{"compound": "periclase (MgO)", "system": "interstitial nitrogen diffusion, path: the lowest for long-range travel, charge -1", "method": "hybrid DFT (HSE06)", "remark": "not checked against measurements", "migration barrier [eV]": 1.44}
{"compound": "theta-Al2O3", "space_group": "C2/m", "system": "H migration by the interstitial mechanism, path: the lowest for long-range travel along one line, charge +1", "method": "hybrid DFT (HSE06)", "remark": "not checked against measurements", "migration barrier [eV]": 0.34, "volume of migration, defined as +∂E_m/∂p [Å3]": -1.8, "slope of migration energy vs. tensile biaxial strain in the (001) plane [meV/%]": 41, "slope of the hopping barrier versus tensile strain for uniaxial loading along [100] [meV/%]": 21}
{"compound": "Ti", "space_group": "P6₃/mmc", "system": "vacancy-mediated migration of silicon, occupying the Ti lattice site, associated with a missing Ti atom", "method": "optB86b-vdW on r2SCAN geometries", "remark": "not checked against measurements", "migration barrier within the (001) plane [eV]": 1.06, "upper bound on the migration barrier for three-dimensional diffusion [eV]": 1.35, "energy of the highest solute–vacancy exchange transition state above the lowest-energy solute–vacancy pair [eV]": 1.06, "solute–vacancy binding energy (positive = attractive) [eV]": 0.07}
{"compound": "C54 TiSi₂", "system": "interstitial hydrogen diffusion, path: the lowest for long-range travel along one line", "method": "RPBE", "remark": "not checked against measurements", "migration barrier [eV]": 0.38}
{"compound": "Al₃V", "space_group": "I4/mmm", "system": "Al–vacancy pair on the V sublattice, TiAl3 prototype, Pearson symbol tI8", "method": "DFT-PBEsol", "remark": "the same calculation in r2SCAN missed its lab check on diffusion in compounds; uses lower magnetic states in which it wasn't relaxed", "in-plane migration energy E_m (⊥ c) [eV]": 3.65, "activation enthalpy of diffusion perpendicular to c, ΔH_f + ΔH_m, at stoichiometry and 300 °C [eV]": 6.72, "migration barrier along c [eV]": 4.55, "E_a of diffusion along [001], formation energy included, stoichiometric material at 300 °C [eV]": 7.63, "activation energy for c-axis migration, measured from the lowest-lying metastable configuration on the path [eV]": 4.24}
{"compound": "CuAl", "space_group": "C2/m", "system": "Al vacancy, cell with β = 125°", "method": "DFT (r2SCAN)", "remark": "this method missed its lab check on diffusion in compounds; its lowest form is Cu vacancy plus Cu on Al's site; the path runs obliquely to this direction", "migration barrier along c [eV]": 1.13, "E_a of diffusion along [001], formation energy included, stoichiometric material at 300 °C [eV]": 1.98, "activation energy for c-axis migration, measured from the lowest-lying metastable configuration on the path [eV]": 0.98}
{"compound": "diffusion of the Si self-interstitial along the coherent interface of C54 TiSi2(001) with O-terminated α-quartz SiO2(0001)", "system": "matched at 1:1 surface cells, rotated by 0.1°, SiO2 strained by -2.9% and -3.4%, with a the shortest axis and c the longest", "method": "RPBE", "remark": "the same calculation in r2SCAN missed its lab check; an idealized interface; metastable, as the host can rebuild around the defect", "migration energy along [110] [eV]": 1.15, "E_m in the plane, perpendicular to [110] [eV]": 1.15, "minimum migration barrier over directions, relative to the bulk value [eV]": 1.07, "migration barrier in the easiest direction minus the bulk's, plus the segregation energy [eV]": -0.35}
{"compound": "c-Si", "system": "interstitial tungsten diffusion, path: the lowest for long-range travel, charge +1", "method": "DFT-PBEsol", "remark": "a change of spin could lower the barrier", "migration barrier [eV]": 2.24}
{"compound": "NiAl", "space_group": "Pm-3m", "system": "vacancy-mediated migration of rhodium, occupying the Al lattice site, associated with a missing Al atom", "method": "optB86b-vdW on r2SCAN geometries", "remark": "not checked against measurements; a lower, disordered structure isn't counted; an upper bound; activation energies built on it missed their lab check", "activation energy for migration in three dimensions [eV]": 2.08, "energy of the highest solute–vacancy exchange transition state above the lowest-energy solute–vacancy pair [eV]": 1.05}
{"compound": "α-quartz SiO₂", "system": "interstitial gold diffusion, path: the lowest for long-range travel along one line, charge +1", "method": "hybrid DFT (HSE06)", "remark": "not checked against measurements", "migration barrier [eV]": 0.14}
{"compound": "Mo", "space_group": "Im-3m", "system": "vacancy-mediated migration of silver, occupying the Mo lattice site, associated with a missing Mo atom", "method": "PBEsol on r2SCAN geometries", "remark": "not checked against measurements", "activation energy for migration in three dimensions [eV]": 1.25, "energy of the highest solute–vacancy exchange transition state above the lowest-energy solute–vacancy pair [eV]": 0.54, "solute–vacancy binding energy (positive = attractive) [eV]": 0.50}
{"compound": "ZrN", "space_group": "Fm-3m", "system": "interstitial lithium diffusion", "method": "optB86b-vdW on r2SCAN geometries", "remark": "not checked against measurements", "activation energy for migration in three dimensions [eV]": 1.46, "solution energy at the highest saddle point, relative to bulk Li [eV]": 5.46}
{"compound": "RuAl", "space_group": "Pm-3m", "system": "Mg migration by the vacancy mechanism, on Ru's site, paired with a vacancy of Ru", "method": "DFT (r2SCAN)", "remark": "not checked against measurements; an upper bound; activation energies built on it missed their lab check", "activation energy for migration in three dimensions [eV]": 2.30, "energy of the highest solute–vacancy exchange transition state above the lowest-energy solute–vacancy pair [eV]": 1.63}
{"compound": "orthorhombic NiSi", "space_group": "Pnma", "system": "diffusion of silicon-site arsenic via silicon vacancies, path: the lowest for long-range travel along one line", "method": "DFT (r2SCAN)", "remark": "not checked against measurements", "migration barrier [eV]": 1.51, "volume of migration, defined as +∂E_m/∂p [Å3]": 5.0, "slope of migration energy vs. tensile biaxial strain in the (001) plane [meV/%]": -78, "slope of the hopping barrier versus tensile strain for uniaxial loading along [100] [meV/%]": -59}
{"compound": "Ta2N", "space_group": "P-31m", "system": "Ag migration by the interstitial mechanism", "method": "optB86b-vdW on r2SCAN geometries", "remark": "not checked against measurements", "migration barrier within the (001) plane [eV]": 1.27, "activation energy for migration in three dimensions [eV]": 3.01, "solution energy at the highest saddle point, relative to bulk Ag [eV]": 8.78}
{"compound": "TiN", "space_group": "Fm-3m", "system": "vacancy-mediated migration of zinc, occupying the N lattice site, associated with a missing N atom", "method": "DFT (r2SCAN)", "remark": "not checked against measurements; activation energies built on it missed their lab check", "activation energy for migration in three dimensions [eV]": 2.86, "energy of the highest solute–vacancy exchange transition state above the lowest-energy solute–vacancy pair [eV]": 2.18}
{"compound": "Ni₃Si", "space_group": "Pm-3m", "system": "point defect V_Si", "method": "DFT (r2SCAN)", "remark": "this method missed its lab check on diffusion in compounds; uses lower magnetic states in which it wasn't relaxed", "migration barrier [eV]": 2.30, "sum of defect formation energy and migration barrier, stoichiometric crystal at 300 °C [eV]": 4.33}
{"compound": "diamond (C)", "system": "interstitial germanium diffusion, path: the lowest for long-range travel, charge 0", "method": "hybrid DFT (HSE06)", "remark": "a change of spin could lower the barrier", "migration barrier [eV]": 7.97}
{"compound": "wurtzite AlN", "space_group": "P6₃mc", "system": "interstitial silicon diffusion, path: the lowest for long-range travel within one plane, charge 0", "method": "DFT (r2SCAN)", "remark": "not checked against measurements", "migration barrier [eV]": 0.66}
{"compound": "Ta2AlC", "space_group": "P63/mmc", "system": "W migration by the vacancy mechanism, on Al's site, paired with a vacancy of Al", "method": "optB86b-vdW on r2SCAN geometries", "remark": "not checked against measurements; activation energies built on it missed their lab check", "migration barrier within the (001) plane [eV]": 1.39, "energy of the highest solute–vacancy exchange transition state above the lowest-energy solute–vacancy pair [eV]": 1.39}
{"compound": "the Si adatom on Si-terminated fluorite CoSi2(111)", "system": "ideal cut, lowest-energy termination", "method": "RPBE", "remark": "the same calculation in r2SCAN missed its lab check on pure metals' adatoms; its lowest form is Si on Co's site plus Co adatom; this ideal face wouldn't be stable in equilibrium", "migration barrier [eV]": 0.88, "migration barrier counted from the lowest metastable state on its path [eV]": 0.66}
{"compound": "PdAl", "space_group": "P2₁3", "system": "substitutional Al on the Pd sublattice paired with a single Pd vacancy", "method": "RPBE", "remark": "the same calculation in r2SCAN missed its lab check on diffusion in compounds", "migration barrier [eV]": 1.87, "sum of defect formation energy and migration barrier, stoichiometric crystal at 300 °C [eV]": 4.70}
{"compound": "Ta₂C", "space_group": "P-3m1", "system": "vacancy-mediated migration of nickel, occupying the Ta lattice site, associated with a missing Ta atom", "method": "PBEsol on r2SCAN geometries", "remark": "not checked against measurements; activation energies built on it missed their lab check", "migration barrier within the (001) plane [eV]": 3.28, "upper bound on the migration barrier for three-dimensional diffusion [eV]": 4.65, "energy of the highest solute–vacancy exchange transition state above the lowest-energy solute–vacancy pair [eV]": 2.22}
{"compound": "zinc-blende GaSb", "space_group": "F-43m", "system": "O migration by the interstitial mechanism, path: the lowest for long-range travel, charge 0", "method": "hybrid DFT (HSE06)", "remark": "not checked against measurements", "migration barrier [eV]": 1.42, "volume of migration, defined as +∂E_m/∂p [Å3]": -0.2, "strain derivative of the migration barrier for biaxial strain in the (001) plane (tensile positive), minimum over orientations [meV/%]": -15, "highest slope of migration energy vs. tensile biaxial strain in the (001) plane among hop orientations [meV/%]": 33, "minimum strain derivative of the migration barrier over orientations, uniaxial stress along [110] (tensile strain positive) [meV/%]": -7, "max. dE_m/dε over orientations (uniaxial stress ∥ [110], tensile ε > 0) [meV/%]": 29}